First-principles data

1. ZrMnGe [P6̄2m], spins 120° order: DFT-PBEsol net moment 0.0 μB/atom